{"compound": "Ni3Ga", "space_group": "Pm-3m", "system": "(111) surface, 4.1 Å film", "method": "PBEsol", "near-Fermi-level density of states (DOS, window half-width ≈ 0.2 eV) [states/eV per atom]": 1.280, "spin polarisation near the Fermi level [%]": -58.29, "maximum local spin moment [μ_B]": 0.380}
{"compound": "iridium phosphide (Ir2P)", "space_group": "Fm-3m", "method": "LDA", "near-Fermi-level density of states (DOS, window half-width ≈ 0.2 eV) [states/eV per atom]": 0.319, "average electron speed at the Fermi level [10⁵ m/s]": 9.395}
{"compound": "molybdenum arsenide (MoAs)", "space_group": "P63/mmc", "system": "(11-20)-oriented surface, 6.6 Å thick film", "method": "PBEsol", "near-Fermi-level density of states (DOS, window half-width ≈ 0.2 eV) [states/eV per atom]": 0.813}
{"compound": "titanium selenide (TiSe)", "space_group": "Pnma", "system": "(100)-oriented surface, 16.0 Å thick film", "method": "LDA", "remark": "doubtful: the cells may differ in a second way, such as a distortion that only some of them made, so their differences needn't come from the stated change", "near-Fermi-level density of states (DOS, window half-width ≈ 0.2 eV) [states/eV per atom]": 0.851}